We ran PBEsol on cubic Fe (Fm-3m, No. 225) (remark: doubtful) and found that its net magnetic moment μ is 0.0 μ_B/atom. Measurements on Fe (Im-3m) find a saturation moment per atom of 2.22 μB (from saturation magnetisation).
We ran PBE on the (001) facet of Cu2Sb-type MnAlGe (17.5 Å slab) and found that its net magnetic moment μ is 0.7 μ_B/atom.
We ran PBE on the (100) facet of orthorhombic VTiO$_4$ (Cmmm, No. 65) (13.0 Å slab) and found that its net magnetic moment μ is 0.2 μ_B/atom.
We ran PBEsol on the (001) surface of K2MnF4 (I4/mmm) (6.6 Å film) and found that its net magnetic moment μ is 0.7 μ_B/atom.